First-principles data

When Ba2Sr2ZrW3O6N6 (Cc) is calculated with r²SCAN+rVV10, the calculated band gap is 1.07 eV.

We ran hybrid DFT (HSE06) on CaHfN2 (I41/amd) and found that its calculated band gap is 1.07 eV.

When Cs8BaNi5Te10 (Cm) is calculated with hybrid DFT (HSE06), the calculated band gap is 1.56 eV.

We ran r²SCAN+rVV10 on Be13Se15 (Pmmn) and found that its calculated band gap is 0.47 eV.

We ran DFT (PBEsol) on La2Al2B9 (I4/mmm) and found that its calculated band gap is 0.00 eV.

When MgBeSiC2 (P3m1) is calculated with hybrid DFT (HSE06), the calculated band gap is 2.19 eV.

We ran r²SCAN+rVV10 on CsAgTe (R-3) and found that its calculated band gap is 1.62 eV.

When TlBiO3 (R-3) is calculated with vdW-DF3-opt2, the calculated band gap is 1.08 eV.